DFT results

Crystal, Symmetry, Functional, Remark, Result
Ga2Te2Se, Imm2, r2SCAN+rVV10 shifted to the HSE06 gap, -, refractive index extrapolated to infinite wavelength 2.89; ε∞ 8.33; real part of the complex refractive index at 589 nm 3.34; long-wavelength birefringence 0.066; birefringence at a wavelength of 589 nm 0.158; direct optical absorption onset E_onset at 1 μm⁻¹ 2.05 eV
LiAlSe2, Pna21, r2SCAN shifted to the HSE06 gap, -, refractive index extrapolated to infinite wavelength 2.17; ε∞ 4.70; real part of the complex refractive index at 589 nm 2.25; long-wavelength birefringence 0.017; birefringence at a wavelength of 589 nm 0.022; Abbe's number 19
Cl11 Cs1 Nb4, Pmma, r2SCAN shifted to the HSE06 gap, -, refractive index extrapolated to infinite wavelength 2.43; ε∞ 5.89; real part of the complex refractive index at 589 nm 2.03; long-wavelength birefringence 0.601; birefringence at a wavelength of 589 nm 1.045; direct optical absorption onset E_onset at 1 μm⁻¹ 1.47 eV
B1 O8 P1 Th2, P21/c, r2SCAN shifted to the HSE06 gap, -, refractive index extrapolated to infinite wavelength 1.91; ε∞ 3.64; real part of the complex refractive index at 589 nm 1.93; long-wavelength birefringence 0.038; birefringence at a wavelength of 589 nm 0.039; Abbe's number 59
Cl8 Pb1 Rb3 Tl3, R-3m, r2SCAN shifted to the HSE06 gap+SOC, -, refractive index extrapolated to infinite wavelength 1.80; ε∞ 3.24; real part of the complex refractive index at 589 nm 1.85; long-wavelength birefringence 0.012; birefringence at a wavelength of 589 nm 0.015; Abbe's number 22
Ag2 Cl8 K1 Mn1, P-1, r2SCAN+U+rVV10 shifted to the HSE06 gap, -, refractive index extrapolated to infinite wavelength 2.37; ε∞ 5.63; real part of the complex refractive index at 589 nm 2.67; long-wavelength birefringence 0.707; birefringence at a wavelength of 589 nm 0.835; direct optical absorption onset E_onset at 1 μm⁻¹ 1.45 eV
Ba2 Cs2 Np1 O6, C2/m, r2SCAN shifted to the HSE06 gap, -, refractive index extrapolated to infinite wavelength 1.79; ε∞ 3.21; real part of the complex refractive index at 589 nm 1.82; long-wavelength birefringence 0.070; birefringence at a wavelength of 589 nm 0.076; Abbe's number 36
Al1 Ce3 S7 Zn1, P63, r2SCAN shifted to the HSE06 gap, -, refractive index extrapolated to infinite wavelength 2.26; ε∞ 5.09; real part of the complex refractive index at 589 nm 2.32; long-wavelength birefringence 0.076; birefringence at a wavelength of 589 nm 0.083; Abbe's number 27
Cr1 La1 Mn1 O6, P-31c, r2SCAN+U shifted to the HSE06 gap, -, refractive index extrapolated to infinite wavelength 2.47; ε∞ 6.11; real part of the complex refractive index at 589 nm 2.86; long-wavelength birefringence 0.105; birefringence at a wavelength of 589 nm 0.143; direct optical absorption onset E_onset at 1 μm⁻¹ 2.17 eV
Cu3Fe4V6O24, P1, r2SCAN+U shifted to the HSE06 gap, -, refractive index extrapolated to infinite wavelength 2.11; ε∞ 4.46; real part of the complex refractive index at 589 nm 2.19; long-wavelength birefringence 0.104; birefringence at a wavelength of 589 nm 0.120; Abbe's number 20
Na2 O8 Pb1 Se2, R-3m, r2SCAN shifted to the HSE06 gap+SOC, -, refractive index extrapolated to infinite wavelength 1.82; ε∞ 3.33; real part of the complex refractive index at 589 nm 1.86; long-wavelength birefringence 0.005; birefringence at a wavelength of 589 nm 0.003; Abbe's number 36
CuBeGaSe3, Cm, r2SCAN shifted to the HSE06 gap, -, refractive index extrapolated to infinite wavelength 2.64; ε∞ 6.97; real part of the complex refractive index at 589 nm 2.92; long-wavelength birefringence 0.089; birefringence at a wavelength of 589 nm 0.077; direct optical absorption onset E_onset at 1 μm⁻¹ 2.07 eV
Co1 Fe1 O7 P2, P1, r2SCAN+U shifted to the HSE06 gap, -, refractive index extrapolated to infinite wavelength 1.73; ε∞ 2.99; real part of the complex refractive index at 589 nm 1.75; long-wavelength birefringence 0.031; birefringence at a wavelength of 589 nm 0.035; Abbe's number 55
F8 K3 Li2 V1, P-3m1, r2SCAN+U shifted to the HSE06 gap, -, refractive index extrapolated to infinite wavelength 1.42; ε∞ 2.00; real part of the complex refractive index at 589 nm 1.42; long-wavelength birefringence 0.003; birefringence at a wavelength of 589 nm 0.003; Abbe's number 84
Au1 Rb1 Te1, Pmma, r2SCAN+rVV10 shifted to the HSE06 gap, -, refractive index extrapolated to infinite wavelength 2.57; ε∞ 6.63; real part of the complex refractive index at 589 nm 3.32; long-wavelength birefringence 0.864; birefringence at a wavelength of 589 nm 2.263; direct optical absorption onset E_onset at 1 μm⁻¹ 1.97 eV
ThPaSbN2, I4mm, r2SCAN shifted to the HSE06 gap, -, refractive index extrapolated to infinite wavelength 4.20; ε∞ 17.6; real part of the complex refractive index at 589 nm 4.16; long-wavelength birefringence 0.715; birefringence at a wavelength of 589 nm 0.354; direct optical absorption onset E_onset at 1 μm⁻¹ 0.70 eV
Br4 Cs2 Se1, I4/mmm, r2SCAN+rVV10 shifted to the HSE06 gap, -, refractive index extrapolated to infinite wavelength 1.93; ε∞ 3.73; real part of the complex refractive index at 589 nm 2.03; long-wavelength birefringence 0.437; birefringence at a wavelength of 589 nm 0.545; Abbe's number 12
Br6 Ir1 K2 Na1, R-3, r2SCAN+rVV10 shifted to the HSE06 gap, -, refractive index extrapolated to infinite wavelength 1.92; ε∞ 3.70; real part of the complex refractive index at 589 nm 2.00; long-wavelength birefringence 0.003; birefringence at a wavelength of 589 nm 0.008; Abbe's number 15
Mg1 O6 Pd2 Rb2, C2/m, r2SCAN shifted to the HSE06 gap, -, refractive index extrapolated to infinite wavelength 2.24; ε∞ 5.00; real part of the complex refractive index at 589 nm 2.37; long-wavelength birefringence 0.307; birefringence at a wavelength of 589 nm 0.380; Abbe's number 11
Cu(NO3)2·6H2O, P-1, r2SCAN+rVV10 shifted to the HSE06 gap, -, refractive index extrapolated to infinite wavelength 1.53; ε∞ 2.35; real part of the complex refractive index at 589 nm 1.55; long-wavelength birefringence 0.173; birefringence at a wavelength of 589 nm 0.180; Abbe's number 68
Ba2 N3 Nb1, Cmce, r2SCAN shifted to the HSE06 gap, -, refractive index extrapolated to infinite wavelength 2.43; ε∞ 5.90; real part of the complex refractive index at 589 nm 2.59; long-wavelength birefringence 0.120; birefringence at a wavelength of 589 nm 0.137; Abbe's number 10
Rh3 S2 Sn1 Tl1, R-3m, r2SCAN shifted to the HSE06 gap, -, refractive index extrapolated to infinite wavelength 5.67; ε∞ 32.1; real part of the complex refractive index at 589 nm 2.84; long-wavelength birefringence 1.497; birefringence at a wavelength of 589 nm 1.025; direct optical absorption onset E_onset at 1 μm⁻¹ 0.47 eV
Ag1 As1 K1 Rb1, Ama2, r2SCAN+rVV10 shifted to the HSE06 gap, -, refractive index extrapolated to infinite wavelength 2.56; ε∞ 6.54; real part of the complex refractive index at 589 nm 3.17; long-wavelength birefringence 0.397; birefringence at a wavelength of 589 nm 0.827; direct optical absorption onset E_onset at 1 μm⁻¹ 2.19 eV
Al3 O8 Pb2 Sm1, Pn-3m, r2SCAN shifted to the HSE06 gap, 4f levels left out, refractive index extrapolated to infinite wavelength 1.90; ε∞ 3.60; real part of the complex refractive index at 589 nm 1.94; Abbe's number 28; direct optical absorption onset E_onset at 1 μm⁻¹ 4.45 eV; calculated energy difference ΔE (absorption onset minus band gap) 0.38 eV
Sr2LaWO6, C2/m, r2SCAN+U shifted to the HSE06 gap, -, refractive index extrapolated to infinite wavelength 2.13; ε∞ 4.52; real part of the complex refractive index at 589 nm 2.22; long-wavelength birefringence 0.060; birefringence at a wavelength of 589 nm 0.097; direct optical absorption onset E_onset at 1 μm⁻¹ 2.66 eV
Cl6 K3 Np1, P21/c, r2SCAN+rVV10 shifted to the HSE06 gap, -, refractive index extrapolated to infinite wavelength 1.60; ε∞ 2.57; real part of the complex refractive index at 589 nm 1.62; long-wavelength birefringence 0.017; birefringence at a wavelength of 589 nm 0.020; Abbe's number 45
Cs3Pm2BiSe6, C2/m, r2SCAN+rVV10 shifted to the HSE06 gap, -, refractive index extrapolated to infinite wavelength 2.46; ε∞ 6.05; real part of the complex refractive index at 589 nm 2.66; long-wavelength birefringence 0.133; birefringence at a wavelength of 589 nm 0.194; Abbe's number 8.9
K4 Ni3 O6, P1, r2SCAN+U shifted to the HSE06 gap, -, refractive index extrapolated to infinite wavelength 1.94; ε∞ 3.78; real part of the complex refractive index at 589 nm 2.23; long-wavelength birefringence 0.495; birefringence at a wavelength of 589 nm 1.020; direct optical absorption onset E_onset at 1 μm⁻¹ 2.15 eV
F6 Fr2 Na1 Tl1, Fm-3m, r2SCAN shifted to the HSE06 gap, -, refractive index extrapolated to infinite wavelength 1.59; ε∞ 2.54; real part of the complex refractive index at 589 nm 1.61; Abbe's number 57; direct optical absorption onset E_onset at 1 μm⁻¹ 5.68 eV; calculated energy difference ΔE (absorption onset minus band gap) 0.17 eV
Ba2 Be1 S5 Zr1, Cmc21, r2SCAN+rVV10 shifted to the HSE06 gap, -, refractive index extrapolated to infinite wavelength 2.41; ε∞ 5.82; real part of the complex refractive index at 589 nm 2.62; long-wavelength birefringence 0.147; birefringence at a wavelength of 589 nm 0.237; direct optical absorption onset E_onset at 1 μm⁻¹ 2.59 eV
Ac1 K1 Sr2 Te4, P2/m, r2SCAN+rVV10 shifted to the HSE06 gap, -, refractive index extrapolated to infinite wavelength 2.38; ε∞ 5.66; real part of the complex refractive index at 589 nm 2.60; long-wavelength birefringence 0.068; birefringence at a wavelength of 589 nm 0.101; direct optical absorption onset E_onset at 1 μm⁻¹ 2.79 eV
Ag3FeF7, Cm, r2SCAN+U shifted to the HSE06 gap, -, refractive index extrapolated to infinite wavelength 2.25; ε∞ 5.06; real part of the complex refractive index at 589 nm 1.21; long-wavelength birefringence 1.035; birefringence at a wavelength of 589 nm 1.209; direct optical absorption onset E_onset at 1 μm⁻¹ 1.00 eV